1. ordered Sn₀.₂₅Si₀.₂₅Ge₀.₅ (P4̄m2, #115), -3% [100] uniaxial strain: GGA-PBE (remark: without LO-TO splitting) maximum zone-center phonon frequency (no LO-TO splitting) 366 cm⁻¹